Computed values

With r2SCAN+rVV10, we obtain for a Pca2_1 HfO$_2$ (001) slab in vacuum (4 cation layers) (polar axis [001], positive face: F⁻ added, negative face: O → F, 1 each per 26 Å²) (remark: not checked against measurements) an effective coordination number in cation layer 1 (counted from the polarization's positive face) of 5.4, an effective coordination number in cation layer 2 (counted from the polarization's positive face) of 6.9, an effective coordination number in cation layer 3 (counted from the polarization's positive face) of 6.6 and an effective coordination number in cation layer 4 (counted from the polarization's positive face) of 5.8.
With r2SCAN+rVV10, we obtain for a Pca2_1 Hf$_{0.5}$Zr$_{0.5}$O$_2$ (011) slab in vacuum (4 cation layers) (polar c axis, layer-by-layer Hf/Zr ordering, coverage of 3 H$_2$O on each face with 1 H⁺ relocated from the positive to the negative face, both per 37 Å²) (remark: not checked against measurements) an effective coordination number in cation layer 1 (counted from the polarization's positive face) of 6.5, an effective coordination number in cation layer 2 (counted from the polarization's positive face) of 6.8, an effective coordination number in cation layer 3 (counted from the polarization's positive face) of 6.6 and an effective coordination number in cation layer 4 (counted from the polarization's positive face) of 6.4.
Calculations on a free-standing (100) film of 8 cation layers cut from tetragonal (P42/nmc) ZrO2 (indexed on a 3.6 × 3.6 × 5.2 Å cell, with 3 HF taken up on each face per 37 Å² cell) with r2SCAN+rVV10 (remark: not checked against measurements; it may have no barrier to the lower form; sensitive to the arrangement of H; only metastable) yield an effective coordination number in cation layer 1 (counted from the face with the higher vacuum level) of 5.7, an effective coordination number in cation layer 2 (counted from the face with the higher vacuum level) of 6.9, an effective coordination number in cation layer 3 (counted from the face with the higher vacuum level) of 6.9, an effective coordination number in cation layer 4 (counted from the face with the higher vacuum level) of 6.8, an effective coordination number in cation layer 5 (counted from the face with the higher vacuum level) of 6.4 and an effective coordination number in cation layer 6 (counted from the face with the higher vacuum level) of 6.4.